compound, symmetry, theory, result
ErCuGe, P6₃mc, r²SCAN, Bader volume averaged over Er sites 15.5 Å3; Bader volume averaged over Cu sites 16.2 Å3; Bader volume averaged over Ge sites 22.8 Å3
spinel LiCrGeO₄, Imma, r²SCAN+U, Bader volume averaged over Li sites 3.1 Å3; Bader volume averaged over Cr sites 7.8 Å3; Bader volume averaged over Ge sites 6.2 Å3; Bader volume averaged over O sites 13.1 Å3